First-principles data

HSE06+BSE gives COTe (space group R3m) (at 2 GPa) a binding energy of the lowest zero-momentum exciton of 1.650 eV and an optical gap (lowest bright exciton) of 2.063 eV.
HSE06+BSE predicts that Mg₂SiO₄ (space group P3̄m1, trigonal) has a binding energy of the lowest zero-momentum exciton of 0.769 eV, a R at 589 nm of 7.148 % and a refractive index n (λ = 589 nm) of 1.730. Experiment gives Mg2SiO4 (forsterite) a refractive index of 1.67 (at 589 nm, single value for birefringent crystal).
HSE06+BSE predicts that MoO₃-II has a binding energy of the lowest zero-momentum exciton of 1.117 eV, an optical gap (lowest bright exciton) of 2.948 eV, an absorption edge at α = 10 μm⁻¹ of 3.355 eV, a R at 589 nm of 18.18 % and a refractive index n (λ = 589 nm) of 2.486. When MoO3 (Pnma) is measured, the refractive index is 2.3.
HSE06+BSE predicts that CBrN (space group Pmmn, orthorhombic) (with the lattice vectors of CIN) has a binding energy of the lowest zero-momentum exciton of 3.137 eV, an optical gap (lowest bright exciton) of 3.458 eV and a refractive index at 589 nm including excitonic effects of 1.669.
HSE06+BSE predicts that SeOCl₂ (space group P2₁/m, monoclinic) has a binding energy of the lowest zero-momentum exciton of 2.177 eV and an optical gap (lowest bright exciton) of 2.564 eV.
HSE06+BSE predicts that Kr (space group P63/mmc) has a binding energy of the lowest zero-momentum exciton of 2.136 eV, an optical gap (lowest bright exciton) of 6.503 eV and a refractive index at 589 nm including excitonic effects of 1.460. In experiments on Kr (solid, Fm-3m), the exciton binding energy is 1.5 eV (Frenkel exciton, gap minus lowest exciton energy) and the refractive index is 1.367 (at 589 nm, 67 K).
HSE06+BSE predicts that Na₃PO₄ (space group I4̄2m, tetragonal) (with the lattice vectors of Ag₃PO₄) has a binding energy of the lowest zero-momentum exciton of 1.297 eV and a refractive index at 589 nm including excitonic effects of 1.565. Experimentally, unstrained Na3PO4 (P-421c) has a refractive index of 1.493 (at 589 nm, least principal value).
HSE06+BSE gives C3H5N9 (space group P-1) (at 4.5 GPa) a binding energy of the lowest zero-momentum exciton of 0.822 eV and a refractive index at 589 nm including excitonic effects of 1.898.